DFT results

## indium phosphide, complex of substitutional zinc on the indium site and substitutional silicon on the indium site
r2SCAN results
binding energy (positive if they attract) (Si_In(+1) + Zn_In(-1) → Si_In–Zn_In(0)): 0.26 eV